ωB97X-D3(BJ) predicts that the gas-phase ligand exchange Co(CH2CHCH2)(CO)3 + Al(C2H5)3 → Co(C2H5)(CO)3 + Al(CH2CHCH2)(C2H5)2 has a newly formed Co–C bond distance in product 1 of 1.95 Å, a Mayer bond order between the newly bonded Co and C atoms in the first product of 0.90, a q_Hirshfeld(Co) in product 1 of -0.03 e, a r(Al–C) for the bond formed in the second product of 2.00 Å, a second-product Mayer bond order for the newly created Al–C bond of 1.52 and a charge on the aluminum centre in the second product by Hirshfeld partitioning of 0.48 e.